Simulation summary

Compound; Case; Functional; Remark; Result
substitutional nitrogen impurity (N_O) in amorphous InGaZnO4; at an O site originally bonded to Ga at 1.81 Å, Zn at 2.00 Å, In at 2.10 Å; DD-PBE0; "a learned potential made the glass; not checked against measurements, and a related check on crystals missed; a single hole may be bound too weakly; one site in one model"; effective correlation energy U -0.07 eV
N dopant at the O site of amorphous In-Zn-O with cation ratio In:Zn = 1:5; at an O site originally bonded to Zn at 2.00 Å, Zn at 2.11 Å, In at 2.15 Å, In at 2.21 Å; DD-PBE0; "a learned potential made the glass; not checked against measurements, and a related check on crystals missed; a single hole may be bound too weakly; one site in one model"; effective correlation energy U -0.21 eV
an interstitial O2 molecule in amorphous Ga-Zn oxide (Ga:Zn = 5:1); at a site beside a void where it rests at charge 0 as a triplet O2 molecule, with O bonded to no metal, and O bonded to no metal; HISS; "a learned potential made the glass; not checked against measurements, and a related check on crystals missed; one site in one model"; effective correlation energy U 0.50 eV
interstitial oxygen in amorphous indium gallium zinc oxide (In:Ga:Zn = 1:2:1); at a site where it rests at charge 0 as a peroxide ion, with O bonded to Zn at 2.04 Å, Zn at 2.04 Å, Zn at 2.05 Å, and O bonded to Ga at 2.01 Å, In at 2.20 Å; DD-PBE0; "a learned potential made the glass; not checked against measurements, and a related check on crystals missed; a single hole may be bound too weakly; one site in one model; includes a lasting rearrangement of the glass"; effective correlation energy U -0.94 eV
interstitial oxygen in amorphous indium gallium zinc oxide (In:Ga:Zn = 10:1:1); at a site where it rests at charge 0 as a peroxide ion, with O bonded to Ga at 1.86 Å, In at 2.40 Å, and O bonded to Zn at 2.19 Å, In at 2.20 Å, In at 2.22 Å; r2SCAN; "a learned potential made the glass; not checked against measurements, and a related check on crystals missed; a single hole may be bound too weakly; one site in one model"; effective correlation energy U 0.65 eV
H_i close to the Si(001)–Si4O5N2 boundary; 5.5 Å into the Si from interface 1, bonded to 2 Si at charge +1, bonded to 1 Si at charge -1; HISS; "one site in one model; its depth differs with its charge; the same calculation in HSE06 missed its lab check"; effective correlation energy U (charge 0) -0.07 eV
Si dangling bond (backed by three Si) near the interface of SiO2 on Si(001) under 1.5% biaxial tension; 0.9 Å into the Si from interface 2; HISS; "one site in one model; the same calculation in HSE06 failed its lab check"; effective correlation energy U (charge 0) 1.31 eV
+2 charge state of a peroxide created by self-trapping of holes in a-Ga-Zn-O (Ga-to-Zn ratio of 2 to 1); on atoms within a few Å of an O site at the top of the valence band, originally bonded to Ga at 1.85 Å, Zn at 1.91 Å, Zn at 1.94 Å; HSE06 (relaxed in HSE06); "a learned potential made the glass; not checked against measurements, and a related check on crystals missed; one site in one model"; effective correlation energy U -0.41 eV
Ga vacancy near the interface of Al2O3 on GaN(0001); 3.4 Å into the GaN from interface 1, the Ga face, (0001), of GaN against Al2O3, at a site bonded to 4 N; TASK; "one site in one model; not converged with the cell's size; the same calculation in HSE06 missed its lab check"; effective correlation energy U (charge -2) -0.17 eV
interstitial H atom near the interface of Al2O3 with Al0.25Ga0.75N(0001); 3.8 Å into the amorphous Al2O3 from interface 1, the Ga face, (0001), of Al0.25Ga0.75N against Al2O3, bonded to 1 O at charge +1, bonded to 2 Al at charge -1; HISS; "one site in one model; its depth differs with its charge; the same calculation in HSE06 missed its lab check"; effective correlation energy U (charge 0) -3.52 eV
P on In's site near the interface of Al2O3 on In-terminated InP(001); 0.9 Å into the InP from interface 1, the upper cation-terminated (001) face of InP against Al2O3, at a site bonded to 3 O + 2 P; HISS; "one site in one model; a charge may be bound only by the small cell; the same calculation in HSE06 missed its lab check"; effective correlation energy U (charge -1) 0.67 eV
V_O near the interface of SiO2 on Si0.75Ge0.25(001), Si0.75Ge0.25 lattice-matched in plane to Si; 2.7 Å into the amorphous SiO2 from interface 1, at a site bonded to 2 Si; HSE06; "one site in one model; not converged with the cell's size; this method missed its lab check"; effective correlation energy U (charge +1) -2.31 eV
interstitial oxygen in amorphous indium gallium zinc oxide (In:Ga:Zn = 1:3:2); at a site where it rests at charge 0 as a peroxide ion, with O bonded to Ga at 1.87 Å, Zn at 2.06 Å, Zn at 2.44 Å, and O bonded to Zn at 1.94 Å, Zn at 1.99 Å; r2SCAN; "a learned potential made the glass; not checked against measurements, and a related check on crystals missed; a single hole may be bound too weakly; one site in one model"; effective correlation energy U -0.51 eV
N_O defect in a-In-Ga-Zn-O with a cation ratio of In:Ga:Zn = 2:1:1; at an O site originally bonded to Ga at 1.86 Å, Ga at 1.88 Å, Zn at 2.10 Å, In at 2.14 Å; r2SCAN; "a learned potential made the glass; not checked against measurements, and a related check on crystals missed; a single hole may be bound too weakly; one site in one model"; effective correlation energy U -0.34 eV
H_i close to the Si(001)–Si3N4 boundary; 8.5 Å into the Si from interface 1, bonded to 2 Si at charge +1, bonded to 1 Si at charge -1; r2SCAN; "one site in one model; the same calculation in HSE06 missed its lab check"; effective correlation energy U (charge 0) -0.05 eV
N on O's site in amorphous In-Ga oxide (In:Ga = 2:1); at an O site originally bonded to Ga at 1.92 Å, Ga at 1.94 Å, In at 2.06 Å; HISS; "a learned potential made the glass; not checked against measurements, and a related check on crystals missed; a single hole may be bound too weakly; one site in one model"; effective correlation energy U -0.20 eV